compound & symmetry & system & method & remark & Fe–Al bond-stretching force constant (3 nearest Al neighbours) [eV/Å²] & Fe–Al stretching force constant for the 4th nearest Al atom [eV/Å²] & Fe–Sb bond-stretching force constant (3 nearest Sb neighbours) [eV/Å²] & radial spring constant between iron and the 4th to 6th closest antimony atoms [eV/Å²] \\
\hline
AlSb & F$\bar{4}$3m & interstitial iron atom (Fe$_\text{i}$), defect charge +1, spin magnetic moment 3 μ$_{B}$ & DFT-PBEsol & sensitive to a small gap between the defect's levels & 1.3 & 1.2 & 0.4 & 0.2 \\